Computed values

ordered In<sub>0.4</sub>Ga<sub>0.6</sub>Sb (space group Cm, no. 8)
functional: HSE12s
calculated E<sub>gap</sub>: 0.53 eV
observed: In0.4Ga0.6Sb (alloy, F-43m): band gap 0.4 eV (polycrystal, 300 K, electrical and optical)

tin rhenium sulfide SnReS<sub>4</sub> (space group C2/m, no. 12)
functional: r²SCAN+rVV10
calculated E<sub>gap</sub>: 0.00 eV